First-principles data

rutile-type vanadium(II) fluoride by DFT (PBE) → calculated bandgap 0.8 eV
hexagonal LaY (space group #187) by DFT-LDA → atomic volume 31 Å^3/atom